r2SCAN+rVV10 run on CaP(10-10) [P-62m] covered by NiAl(110) [Pm-3m] finished: shortest interfacial contact distance = 2.30 Å, interface dipole Δ = 2.36 eV
r²SCAN run on Al4Ca2CuGe2 in I4/mmm, no. 139 finished: first-stage gravimetric Al uptake capacity = 3.1 %